compound	system	method	remark	result
amorphous InGaZnO4	Ga atom (with a share of the trapped electrons; neighbours O at 1.96, 2.04, 2.10 and 2.20 Å; nearest metal In at 2.74 Å; 3.24 Å from the defect) at interstitial H (charge -1; as a hydroxyl; nearest metals Ga at 2.5 Å, Ga at 2.7 Å, In at 2.8 Å, Ga at 3.2 Å and Zn at 3.2 Å)	r²SCAN	such values missed their lab check; a learned potential made the glass; it may ionize in a larger cell; metals trap two of the electrons, and in HSE06 such forms are almost never as stable as charge +1; includes a lasting rearrangement of the glass	NQCC C_Q for Ga-71 -17.5 MHz; EFG asymmetry parameter η 0.22
amorphous Ga-Zn-O with Ga:Zn = 5:1	Ga atom (bonded to 4 O; to 5 O without the defect; 3.23 Å from the defect) at an O vacancy (charge +2; the missing O was bonded to 3 Ga and 1 Zn; nearest metals Ga at 1.9 Å, Zn at 2.4 Å, Ga at 2.4 Å, Ga at 2.5 Å and Ga at 3.2 Å)	LAK on r2SCAN geometries	such values missed their lab check; a learned potential made the glass	NQCC C_Q for Ga-71 -18.8 MHz
amorphous In-Ga oxide (In:Ga = 3:1)	Ga atom (neighbours O at 1.80, 1.84 and 1.85 Å; H at 1.62 Å; nearest metal Ga at 3.15 Å; 1.62 Å from the defect) at an O vacancy holding two H (charge 0; as two H on metals; the missing O was bonded to 2 In and 2 Ga; nearest metals Ga at 2.1 Å, In at 2.1 Å, Ga at 2.2 Å, In at 2.5 Å and Ga at 3.3 Å)	r²SCAN	such values missed their lab check; a learned potential made the glass	NQCC C_Q for Ga-71 -13.8 MHz; EFG asymmetry parameter η 0.30
a-InGaZnO (In:Ga:Zn = 2:2:1)	Ga atom (bonded to 4 O at 1.82 to 1.85 Å), defect-free quenched configuration #8	LAK on r2SCAN geometries	such values missed their lab check; a learned potential made the glass	NQCC C_Q for Ga-71 13.9 MHz
glassy Ga₂O₃	Ga atom (bonded to 5 O; 2.44 Å from the defect) at interstitial H (charge +1; as a hydroxyl; nearest metals Ga at 2.4 Å, Ga at 2.5 Å, Ga at 3.0 Å, Ga at 3.3 Å and Ga at 3.4 Å)	HSE06 on r2SCAN geometries	such values missed their lab check; a learned potential made the glass	NQCC C_Q for Ga-71 12.1 MHz